When β-In0.25Ga1.75O3/β-Al0.5In0.25Ga1.25O3 on β-In0.25Ga1.75O3(010) is calculated with a dielectric-dependent hybrid with spin–orbit coupling (remark: this method failed a lab check: barrier for holes), the hole barrier from the first layer into the second is -0.107 eV. We ran HSE06 with spin–orbit coupling on the Ge1−xSnx (x = 0.03125)/ZnSe1−xTex (x = 0.25) interface grown on GaAs(110) and found that its hole barrier from the first layer into the second is 1.156 eV, its calculated first layer's gap is 0.579 eV and its calculated second layer's gap is 1.953 eV. When the β-AlInxGa1−xO3 (x = 0.25)/β-Al0.25In0.25Ga1.5O3 interface grown on β-Ga2O3(−201) is calculated with a dielectric-dependent hybrid with spin–orbit coupling (remark: this method failed a lab check: barrier for holes), the hole barrier from the first layer into the second is -0.193 eV. We ran HSE06 with spin–orbit coupling on Al0.1875Ga0.8125N/AlN on AlN(0001) (remark: this method failed a lab check: barrier for holes) and found that its hole barrier from the first layer into the second is 0.724 eV. We ran HSE06 with spin–orbit coupling on the germanium/In0.1875Al0.8125As0.75P0.25 interface grown on Ge(110) and found that its hole barrier from the first layer into the second is 1.160 eV, its calculated first layer's gap is 0.716 eV and its calculated second layer's gap is 1.923 eV. When the BiGaO3/calcium titanate interface grown on SrTiO3(001) is calculated with a dielectric-dependent hybrid with spin–orbit coupling, the hole barrier from the first layer into the second is 0.910 eV, the calculated first layer's gap is 3.188 eV and the calculated second layer's gap is 3.834 eV. When the BaSnxTi1−xO3 (x = 0.25)/SrZrxSn1−xO3 (x = 0.5) interface grown on BaSn0.25Ti0.75O3(001) is calculated with a dielectric-dependent hybrid with spin–orbit coupling, the hole barrier from the first layer into the second is 0.675 eV, the calculated first layer's gap is 3.471 eV and the calculated second layer's gap is 6.847 eV. When LaGaO3/La0.5Bi0.5GaO3 on La0.5Y0.5ScO3(001) is calculated with a dielectric-dependent hybrid with spin–orbit coupling, the hole barrier from the first layer into the second is -0.641 eV, the calculated first layer's gap is 5.439 eV and the calculated second layer's gap is 4.117 eV. When CaZrO3/Ba0.5Ca0.5HfO3 on CaZrO3(001) is calculated with a dielectric-dependent hybrid with spin–orbit coupling, the hole barrier from the first layer into the second is 0.031 eV, the calculated first layer's gap is 6.155 eV and the calculated second layer's gap is 5.950 eV. We ran a dielectric-dependent hybrid with spin–orbit coupling on the β-Ga2O3/β-(InxGa1−x)2O3 (x = 0.125) interface grown on β-In0.25Ga1.75O3(001) (remark: this method failed a lab check: barrier for holes) and found that its hole barrier from the first layer into the second is 0.046 eV. We ran a dielectric-dependent hybrid with spin–orbit coupling on the La0.5Bi0.5Al0.75Sc0.25O3/KTaxNb1−xO3 (x = 0.5) interface grown on SrTiO3(001) and found that its hole barrier from the first layer into the second is 0.556 eV, its calculated first layer's gap is 4.232 eV and its calculated second layer's gap is 3.378 eV. We ran a dielectric-dependent hybrid with spin–orbit coupling on the SrxPb1−xZrO3 (x = 0.5)/strontium hafnate interface grown on LaScO3(001) and found that its hole barrier from the first layer into the second is 1.333 eV, its calculated first layer's gap is 4.166 eV and its calculated second layer's gap is 6.402 eV.